DFT results

Within PBEsol, Ni2CuTi in R3m is found to have a formation energy of 0.03 eV per atom.
NiW in R-3m was studied in PBEsol, where its formation energy equals 0.24 eV per atom.
ordered AlP0.75As0.25 in R3m was studied in MACE-MPA-0 (machine-learned potential), where its shear modulus (Hill average) equals 41.95 GPa, its Young's modulus (Hill average) equals 109.5 GPa, its elastic constant C11 equals 159.7 GPa, its elastic constant C12 equals 65.31 GPa, its elastic constant C13 equals 55.06 GPa and its elastic constant C33 equals 172.3 GPa.
rocksalt ScN in Fm-3m was studied in BLYP, where its longitudinal speed of sound in a polycrystal equals 9.587 km/s, its transverse speed of sound in a polycrystal equals 5.962 km/s and its elastic Debye temperature equals 857.7 K. Experimentally, it has a Debye temperature of 721 K.
Within PBE+U, AuPd7Gd6 in R-3 is found to have a volume of 21.9 Å³ per atom.
Within PET-OMat-S (machine-learned potential), PtRu4 in P-3m1 ((0001)-plane biaxial strain: -3%, cell clamped out of plane) is found to have an energy relative to the unstrained cell of 60.44 meV/atom and a mean in-plane stress, positive in tension of -25.22 GPa.
In3Ni4Si3 in Pm was studied in LDA, where its formation energy equals -0.22 eV per atom.
Within WC, TiMo in Pm-3m is found to have a density of states within about 0.2 eV of the Fermi level of 1.765 states/eV per atom and a mean Fermi velocity of 4.176 10⁵ m/s.